Q: What does r2SCAN with spin–orbit coupling give for AcZn3N3 [P63/m]?
A: The valence-band spin splitting is 0.00 meV, the valence-band spin-splitting coefficient α is 0.00 eV Å, the spin-splitting energy ΔE (CB) is 0.00 meV and the conduction-band spin-splitting coefficient α is 0.00 eV Å.

Task: estimate the r2SCAN with spin–orbit coupling result for Se2F [P1].
Answer: valence-band spin splitting 8 meV, valence-band spin-splitting coefficient α 0.24 eV Å and spin-splitting energy ΔE (CB) 40 meV

Q: What does r2SCAN with spin–orbit coupling give for CsKGa2Cl8 [R-3]?
A: The valence-band spin splitting is 0.00 meV, the valence-band spin-splitting coefficient α is 0.00 eV Å, the spin-splitting energy ΔE (CB) is 0.00 meV and the conduction-band spin-splitting coefficient α is 0.00 eV Å.

Task: estimate the r2SCAN with spin–orbit coupling result for K2H7P3O9 [P-1].
Answer: valence-band spin splitting 0.00 meV, valence-band spin-splitting coefficient α 0.00 eV Å, spin-splitting energy ΔE (CB) 0.00 meV and conduction-band spin-splitting coefficient α 0.00 eV Å

Task: estimate the r2SCAN with spin–orbit coupling result for Bi2Hg3S2Cl8 [C2/m].
Answer: valence-band spin splitting 0.00 meV, valence-band spin-splitting coefficient α 0.00 eV Å, spin-splitting energy ΔE (CB) 0.00 meV and conduction-band spin-splitting coefficient α 0.00 eV Å

Task: estimate the r2SCAN with spin–orbit coupling result for (NH4)2InF5 [C2/c].
Answer: valence-band spin splitting 0.00 meV, valence-band spin-splitting coefficient α 0.00 eV Å, spin-splitting energy ΔE (CB) 0.00 meV and conduction-band spin-splitting coefficient α 0.00 eV Å

Task: estimate the r2SCAN with spin–orbit coupling result for RbNaTe [P4/nmm].
Answer: valence-band spin splitting 0.00 meV, valence-band spin-splitting coefficient α 0.00 eV Å, spin-splitting energy ΔE (CB) 0.00 meV and conduction-band spin-splitting coefficient α 0.00 eV Å

Q: What does r2SCAN with spin–orbit coupling give for Ca3In2O6 [Pmc21]?
A: The valence-band spin splitting is 0.00 meV and the spin-splitting energy ΔE (CB) is 0.00 meV.